Calculated properties

WSe2(0001) (P63/mmc) with a K2Te(111) (Fm-3m) overlayer by r2SCAN+rVV10 => work of separation 0.253 J/m^2, minimum distance across the interface d_min 3.49 angstrom, interfacial dipole energy -0.812 eV
K2S3(110) (Cmc21) with a MoTe2(0001) (P63/mmc) overlayer by r2SCAN+rVV10 => work of separation 0.259 J/m^2, minimum distance across the interface d_min 3.35 angstrom, interfacial dipole energy 0.552 eV
I-42d CuInSe2(110) on P-4m2 InGaAs2(100) [zincblende (110)] by r2SCAN+rVV10 => work of separation 1.25 J/m^2, minimum distance across the interface d_min 2.35 angstrom, interfacial dipole energy 0.305 eV
InVO4(001) (Cmcm) with a Ta2Se3(10-1) (P21/m) overlayer by r2SCAN+rVV10 (remark: this method failed a lab check: work of separation) => work of separation 0.797 J/m^2
Cd(0001) in contact with V-terminated V2AlC(0001) (211 MAX type) by r2SCAN+rVV10 => work of separation 2.58 J/m^2, interfacial work of adhesion (bounded above by 2γ of the metal) 0.919 J/m^2, wetting angle 0 °, interfacial spacing d 2.45 angstrom
Cu3NbS4(110) (P-43m) with a Cu2GeS3(010) (Cc) overlayer by r2SCAN+rVV10 => work of separation 0.739 J/m^2, minimum distance across the interface d_min 2.15 angstrom, interfacial dipole energy 0.419 eV
GaP(110) (F-43m) with a ZnO(11-20) (P63mc) overlayer, lattice match 2 by r2SCAN+rVV10 => work of separation 0.849 J/m^2, minimum distance across the interface d_min 1.69 angstrom, interfacial dipole energy -0.678 eV
Pm-3m NdCd(110) on P31c Si3N4(10-10) by r2SCAN+rVV10 (remark: this method failed a lab check: work of separation) => work of separation 2.76 J/m^2
Lu(0001) (P63/mmc) with an Al(111) (Fm-3m) overlayer by r2SCAN+rVV10 => work of separation 2.75 J/m^2, minimum distance across the interface d_min 2.81 angstrom, ΔΦ (film relative to the substrate) 0.489 eV
ZrRu(100) (Pm-3m) with a Ti4O5(001) (I4/m) overlayer by r2SCAN+rVV10 => work of separation 3.18 J/m^2, minimum distance across the interface d_min 2.12 angstrom, ΔΦ (film relative to the substrate) -2.00 eV
Li3N(10-10) (P6/mmm) with a Zn3Mo2O9(001) (P21/m) overlayer by r2SCAN+rVV10 => work of separation 1.64 J/m^2, minimum distance across the interface d_min 1.84 angstrom, interfacial dipole energy 1.40 eV
MoSe2(0001) (P63/mmc) with a CdSnP2(101) (I-42d) overlayer by r2SCAN+rVV10 => work of separation 0.399 J/m^2, minimum distance across the interface d_min 2.90 angstrom, interfacial dipole energy 0.153 eV